Computed values

compound & space group & system & theory & theoretical band gap [eV] & measured \\
\hline
Sr3Sc2O5S & P4/mmm & - & HSE06 & 4.69 & - \\
Na2CdSnSe2S2 & C2 & - & DSH & 3.46 & - \\
AlB3N4 & P-4m2 & at 6 GPa & DD-r2SCANH & 5.51 & - \\
BaCaGa4O8 & Imm2 & - & HLE17 & 4.35 & - \\
MgB2S4 & I4/m & - & B3LYP+SOC & 3.64 & - \\
RbNaCdO2 & C2/m & - & HSE06 & 2.35 & - \\
BaThF6 & Fm-3m & - & PBEsol & 6.67 & - \\
WC-type MoN & - & - & MS-B86bl & 0.00 & MoN (hexagonal, ordered, P63mc): band gap 0 eV (a metal, no gap) \\